First-principles data

According to DFT (r2SCAN), As at the Σ7 (321)[-111] STGB of bcc Mo (substituting for Mo 1.8 Å from the boundary plane, one solute atom per 0.93 nm²) (remark: this method missed its lab check) has an energy change on moving the solute from a substitutional site in bulk Mo to the segregation site of -1.19 eV.
According to B2GP-PLYP-D3(BJ)//ωB97X-D3(BJ), the gas-phase dissociative ionization e⁻ + Y(NMe2)2(OH) → Y(NMe2)2 + OH⁺ + 2 e⁻ (remark: not checked against measurements) has a thermochemical threshold at 0 K of 18.29 eV.
According to r2SCAN+rVV10, a fluorinated hexagonal La2O3(0001) model with F, restructured, at a HF coverage of 3.3 per nm² (1.20 nm² cell) (remark: a rebuilt layer, which a real surface needn't reach) has a Q_Bader (mean, before modification) of surface La that ends up bonded to 1 added F of 2.20 e, a Q_Bader (mean, after modification) of surface La bonded to 1 added F of 2.23 e, a pre-modification mean length of intact back-bonds to F and O at surface La sites that receive 1 added F of 2.450 Å and a modified-surface average length of uncleaved back bonds to fluorine and oxygen, for surface lanthanum bound to 1 of the introduced fluorine atoms of 2.470 Å.
At the DFT (r2SCAN) level, V_O defect in amorphous In-Zn oxide, In/Zn = 1/2 (156-atom sample no. 5) (remark: a learned potential made the glass; not checked against measurements) shows a mean ΔE over all O sites (local relaxation only, reference: most stable form found), charge +2 of 1.48 eV.